* HgCdTe2 (R3m), -0.5% uniaxial strain along [1-100]: GGA-PBEsol average Poisson strain 0.177 %
* NiC3P4 (I-42m): MACE-MPA-0 (machine-learned potential) compression modulus 120 GPa